[MACE-MPA-0 (machine-learned potential)] TiSi₃C₄ in P3m1, no. 156: ΔEf = -0.2 eV/atom
[PET-OMat-S (machine-learned potential)] Pt₃FeB₄ in Pm, no. 6: ΔEf = 0.0 eV/atom